At the MACE-MPA-0 (machine-learned potential) level, In₂Ru₈Sc₅Hf (P2/m) shows an E_form of -0.46 eV/atom.
According to HSE06, CoGeF₄ (Pmn2₁) has a largest local magnetic moment (spin contribution) of 2.776 μ_B.
According to PBEsol+DMFT, Ni₁₂Pt₃Co (P4/mmm) has a calculated VBM–CBM gap of 0.00 eV.
According to PBEsol, Au₅Ni (P2/m) has a volume of 16.2 Å³/atom.
According to r²SCAN+D3(BJ), Al₂Cd₂Se₃Te₂ (P3̄m1) has a directionally averaged hole effective mass (harmonic mean) of 0.690 m0.
At the PBEsol level, Y₂SrCl₈ (P4/mmm) shows a directionally averaged hole effective mass (harmonic mean) of 1.107 m0.
According to rev-vdW-DF2, HgB₂C₈N₈ (P3̄m1) (P = 1 GPa) has a calculated direct band gap of 4.348 eV.
According to r2SCAN, ScCs₂I₅ (P4/mmm) (+1.5% strain along [001], no Poisson relaxation) (remark: doubtful) has an electron band mass of 2.78 m0.